Q: What does HSE06 with spin–orbit coupling give for electrons in Mg4CdTe5 (P3m1)?
A: The 900 K Seebeck coefficient when doped to 1e+18 carriers per cubic centimeter is -400 uV/K, the 900 K Seebeck coefficient when doped to 1e+19 carriers per cubic centimeter is -204 uV/K and the 900 K Seebeck coefficient when doped to 1e+20 carriers per cubic centimeter is -75 uV/K.

Task: estimate the DFT (r2SCAN) result for double perovskite strontium magnesium molybdenum oxide (I4/m) (T = 300 K).
Answer: frequency at 50% cumulative lattice thermal conductivity for 100 nm grains 163 1/cm and frequency at 90% cumulative lattice thermal conductivity for 100 nm grains 397 1/cm

Task: estimate the DFT (r2SCAN) result for La2PtCu3Al4 (P-4m2).
Answer: platinum electric field gradient (V_zz) -7.24 ×10²¹ V/m² and electric field gradient asymmetry η at the platinum nucleus 0.00

Task: estimate the DFT (r2SCAN) result for amorphous Sc0.8Si0.2O1.6 on monolayer WS2 (remark: a learned potential made the glass; this method failed its lab check).
Answer: insulator density 3.435 g/cm3 and insulator ε_∞ 3.733

Task: estimate the r²SCAN+rVV10 with HSE06 band edges result for Fe on Pd's site in PdSeO3 (C2/m) (in equilibrium with the phases into which the crystal would decompose).
Answer: formation energy (charge +1, Fermi level at VBM) 0.52 eV

Task: estimate the r²SCAN with HSE06 band edges result for a Ti_Nb center in double perovskite strontium aluminum niobate (in the growth regime where the defect forms most readily).
Answer: formation energy with the Fermi level at midgap -0.41 eV

Task: estimate the r²SCAN+rVV10 result for a neutral V_In center in SnIn₄S₄ (Pa3̄) (Wyckoff position 24d at (0.03, 0.57, 0.73), in the In-rich limit) (remark: ends as Sn on In's site beside a vacancy of Sn).
Answer: ΔM_net 1 Bohr magnetons

Task: estimate the r²SCAN+rVV10 result for Ba₄AsS₂ (Cmcm).
Answer: net spin moment 0.0 Bohr magnetons per atom

Q: What does r²SCAN with HSE06 band edges give for interstitial Mg in wadsleyite (Mg2SiO4) (Imma) (in the growth that favours it most) (remark: further charges may be stable)?
A: The formation energy with the Fermi level at midgap is 2.83 eV.

Q: What does DFT (r2SCAN) give for IrRb₂H₇ (C2/c)?
A: The magnitude of e²qQ/h at the Ir site is 331 MHz and the highest Ir NQR frequency is 168 MHz.

Q: What does r²SCAN+rVV10 with HSE06 band edges give for an AgInS₂(101)/ZnGeAs₂(101) junction, fit 2 (remark: this method missed its lab check)?
A: The valence-band edge of the film above that of the substrate is -0.61 eV and the conduction-band edge of the film above that of the substrate is -0.17 eV.

Task: estimate the DFT (r2SCAN) result for FeTa₃Zr₂ (P6₃/mmc).
Answer: mean spins by Hirshfeld partitioning (Fe) 1.48 μB

Q: What does DFT (r2SCAN) give for the 193Ir Mössbauer spectrum of CuIrTi (Cmcm)?
A: The ΔE_Q(Ir) is -2.20 mm/s, the iridium electric field gradient (V_zz) is -13.9 ×10²¹ V/m² and the electric field gradient asymmetry η at the iridium nucleus is 0.37.

Task: estimate the DFT (r2SCAN) result for Pt₇Rh₂La₃ (R3̄m).
Answer: rhodium electric field gradient (V_zz) -0.03 ×10²¹ V/m²

Q: What does DFT (r2SCAN) give for the 197Au Mössbauer spectrum of AuNiTa (Imm2)?
A: The ΔE_Q(Au) is 0.69 mm/s, the gold electric field gradient (V_zz) is 6.23 ×10²¹ V/m² and the electric field gradient asymmetry η at the gold nucleus is 0.49.

Task: estimate the DFT (r2SCAN) result for the 193Ir Mössbauer spectrum of AlIr₂TaLa (I4̄m2).
Answer: ΔE_Q(Ir) 3.97 mm/s, iridium electric field gradient (V_zz) 22.4 ×10²¹ V/m² and electric field gradient asymmetry η at the iridium nucleus 0.98